First-principles data

Task: estimate the r2SCAN molecular dynamics result for a recoiling Si atom in SiGe [F-43m] (bonded to 4 Ge, 144-atom cell at 0 K) (remark: not checked against measurements).
Answer: mean Ed for any lasting damage, 6 random directions 17.2 eV, lowest threshold displacement energy for any lasting damage, of 10 directions tried 9.52 eV, mean TDE for producing a Frenkel pair of any atom, not only the struck one, over 6 random directions 24.9 eV and lowest TDE for a Frenkel defect, not necessarily of the recoiling atom, of 10 directions sampled 9.52 eV